crystal & case & theory & V/N [Å³ per atom] \\
\hline
ThCr2Si2-type Co$_2$PrSi$_2$ & (001)-plane biaxial strain: -0.8% & DFT (PBE) & 15.1 \\